Q: What does r2SCAN give for NaCl-type SnSe?
A: The theoretical gap between filled and empty levels is 0.081 eV.

Q: What does LDA give for the (0001) surface plane of ilmenite-type MgGeO₃ in R3̄ (9.2 Å film)?
A: The ionization energy is 5.98 eV.

Task: estimate the LDA result for the (100) surface plane of tetragonal YCuAs₂ in P4/nmm (7.7 Å film).
Answer: work function 4.27 eV

Task: estimate the SevenNet-0 (machine-learned potential) result for YScV2Si4S4 in I4mm.
Answer: energy of formation -0.80 eV/atom

Task: estimate the PBE+D3(BJ) result for a neutral germanium antisite on the carbon site in tetragonal Ge₂CO₂ in I4̄m2 (under -0.5% of biaxial strain in the (001) plane (on the ordered crystal's own axes), 25-atom cell, from the pure elements).
Answer: defect formation energy 3.19 eV

Task: estimate the MACE-MPA-0 (machine-learned potential) result for monoclinic Ba₄ZnCd₃O₄Se₄ in Pm.
Answer: volume 24.9 Å³/atom

Experiment gives HfC (Fm-3m) a work function of 3.47 eV (298 K).
Task: estimate the PBEsol result for the (001) surface plane of B1 HfC (7.0 Å film).
Answer: work function 3.94 eV

Q: What does PBE+D3(BJ) give for substitutional indium on the tin site (site 1 of 2) in orthorhombic Ag₃Cu₃Sn₂ in Pmm2 (25% In)?
A: The density of states within about 0.4 eV of the Fermi level is 0.272 states/eV per atom.